| Formula | Space group | Case | Method | Density of states within about 0.4 eV of the Fermi energy [states/eV per atom] |
|---|---|---|---|---|
| Ni6AuAg3In2 intermetallic | P3m1 | neutral Ag monovacancy (site 2 of 3), supercell size: 36 atoms | LDA | 1.190 |
| HfPtSe2Te2 | P-3m1 | S substituting for Te, 1 in 8 | HSEsol | 0.099 |